{"formula": "amorphous HfO2 with 6.7 F per nm²", "case": "reaction F* + HfCl4 → Cl* + HfFCl3 at a full inhibitor layer of aniline (bound by aniline → aniline*; 3.3 per nm²), 1.19 nm² cell", "xc": "r2SCAN+rVV10", "remark": "not checked against measurements; one patch of a glass that a learned potential made; the slab has a lower form", "ΔE_rxn (separated reactants → adsorbed products) [eV]": -0.62, "reaction energy from the separated reactants to the separated products [eV]": -0.01}